r2SCAN gives MnCoGa2 (#139) a states at the Fermi level per eV per atom of its element (Mn 3d) of 0.31, a states at the Fermi level per eV per atom of its element (Co 3d) of 0.45, a states at the Fermi level per eV per atom of its element (Ga 4s) of 0.015 and a states at the Fermi level per eV per atom of its element (Ga 4p) of 0.13.